DFT results

DFT (PBEsol) predicts that Ce1 Pt4 Rh1 Si1 (#123) has a ΔEf of -0.8 eV/atom.